Crystal & Space group & System & Theory & Remark & Formation energy [eV] \\
\hline
Al1 Co1 Ta4 & P4/mcc & neutral Co-on-Al antisite, 24-atom supercell, referenced to the pure elements & r²SCAN+rVV10 & - & 0.48 \\
Ca1 Mg1 O8 Sc4 & R3m & neutral O vacancy (next to 4 Sc), 28-atom supercell, referenced to the pure elements & PBEsol & - & 6.74 \\
B4PAs2Sb & R3m & neutral Sb-on-P antisite, 32-atom cell, from the pure elements & r2SCAN & - & 1.57 \\
Fe1 Na2 O4 Tl1 & P2/m & neutral O vacancy (6-fold site), 32-atom supercell, referenced to the pure elements & r²SCAN+rVV10 & - & 2.71 \\
Au5 In1 Pd6 & Immm & neutral Pd vacancy (next to 6 Au, 2 In and 4 Pd), 36-atom supercell, referenced to the pure elements & PBEsol & - & 1.03 \\
Pd1 Pt2 & I4/mmm & neutral Pd vacancy, Pd-rich limit, 27-atom supercell & r²SCAN-L & doubtful: it includes the strain energy of another functional's geometry & 0.82 \\
In2NP & Cm & neutral In vacancy (site 5 of 6), 36-atom cell, from the pure elements & HSE06 & doubtful: it includes the strain energy of another functional's geometry & 5.09 \\
ordered Hg$_{0.375}$Zn$_{0.625}$S$_{0.5}$Te$_{0.5}$ & Pm & neutral Hg vacancy (next to 4 S), 32-atom supercell, referenced to the pure elements & r²SCAN+rVV10+SOC & doubtful: it includes the strain energy of another functional's geometry & 1.79 \\
Au1 Ba1 Sc1 Se3 & P2$_1$/m & neutral Ba vacancy, 24-atom supercell, referenced to the pure elements & r2SCAN & - & 5.24 \\
As4 In7 P1 Sb2 & R3m & neutral In-on-As antisite (site 4 of 4), 42-atom supercell, referenced to the pure elements & r²SCAN+SOC & doubtful: it includes the strain energy of another functional's geometry & 2.31 \\
Hf3MnIr2 & P4/mmm & neutral B interstitial, 24-atom cell, from the pure elements & HSE06 & doubtful: it includes the strain energy of another functional's geometry & 1.31 \\
Ir1 Y1 Zn4 & F$\bar{4}$3m & neutral Ir-on-Y antisite, 24-atom supercell, referenced to the pure elements & SevenNet-l3i5 (machine-learned potential) & - & 1.88 \\
H6 K2 Na1 Rh1 & P$\bar{3}$m1 & neutral interstitial K, 30-atom supercell, referenced to the pure elements & HSE06 & doubtful: it includes the strain energy of another functional's geometry & 1.78 \\
Ti3In & Pm-3m & neutral In-on-Ti antisite, 32-atom cell, In-rich & r²SCAN+SOC & doubtful: it includes the strain energy of another functional's geometry & -0.12 \\
Mg1 Se1 Te2 Zn2 & P3m1 & neutral H interstitial defect, 24-atom supercell, referenced to the pure elements & optPBE-vdW & doubtful: it includes the strain energy of another functional's geometry & 1.57 \\
Y2MnCuC & P4/mmm & neutral Cu vacancy, 30-atom cell, from the pure elements & SevenNet-0 (machine-learned potential) & not the ground state & 0.20 \\
Al2 B3 Ga1 N6 & Pm & neutral Ga-on-Al antisite (site 2 of 2), 24-atom supercell, referenced to the pure elements & LDA & doubtful: it includes the strain energy of another functional's geometry & 1.82 \\
La2AuGa7 & P-4m2 & neutral La interstitial, 30-atom cell, from the pure elements & r2SCAN & doubtful: the cell, or its vacuum, may be too small for this result & 3.63 \\
Bi1 Pd14 Pt1 & Amm2 & neutral Pt-on-Pd antisite (site 7 of 7), 32-atom supercell, referenced to the pure elements & vdW-DF-C09 & doubtful: it includes the strain energy of another functional's geometry & 0.02 \\
As1 Y1 Zr1 & I4/mmm & neutral As-on-Y antisite, 30-atom supercell, referenced to the pure elements & r2SCAN & - & 2.75 \\
Mg4 Rb1 Sb3 & P4/mmm & neutral Cu interstitial defect, 32-atom supercell, referenced to the pure elements & SevenNet-0 (machine-learned potential) & - & 0.48 \\
Ca2FeSbO6 & P21/c & neutral Fe vacancy, 40-atom cell, from the pure elements & HSE06 & not the ground state & 9.74 \\
Cd2 Mg1 Te6 Zn3 & Pm & neutral Te vacancy (site 2 of 6), 24-atom supercell, referenced to the pure elements & r2SCAN & - & 3.30 \\
C2 In3 La9 & P$\bar{3}$m1 & neutral In vacancy (site 2 of 2), 28-atom supercell, referenced to the pure elements & r2SCAN & - & 2.91 \\
Au1 Cu9 Pt2 & P4/mmm & neutral Pt vacancy, 48-atom supercell, referenced to the pure elements & MACE-MPA-0 (machine-learned potential) & - & 1.77 \\
P1 Sb3 Te4 Y8 & R$\bar{3}$m & neutral Sb vacancy, 32-atom supercell, referenced to the pure elements & SevenNet-l3i5 (machine-learned potential) & - & 3.03 \\
Ba1 O2 Zn1 & Cmcm & neutral Zn vacancy, 32-atom supercell, referenced to the pure elements & r²SCAN+D3(BJ)-ATM & - & 4.94 \\
Ca2Ni2Zn & Immm & neutral Ca-on-Zn antisite, 40-atom cell, from the pure elements & BLYP & doubtful: it includes the strain energy of another functional's geometry & 1.77 \\
Ti5Co6Ni & C2/m & neutral Ti-on-Co antisite (next to 5 Co, 1 Ni and 7 Ti), 24-atom cell, from the pure elements & r²SCAN+rVV10 & doubtful: it includes the strain energy of another functional's geometry & 0.40 \\
Ge11Si & P31m & neutral Li interstitial, 72-atom cell, Ge-rich & r²SCAN+D3(BJ)-ATM & - & 0.14 \\
Co1 Ni6 Pt1 & P4/mmm & neutral Pt vacancy, 32-atom supercell, referenced to the pure elements & SOGGA & doubtful: it includes the strain energy of another functional's geometry & 2.14 \\
Bi1 In3 Sb2 Te9 & P1 & neutral Te vacancy (site 3 of 9), 30-atom supercell, referenced to the pure elements & r²SCAN+rVV10 & doubtful: it includes the strain energy of another functional's geometry & 1.71 \\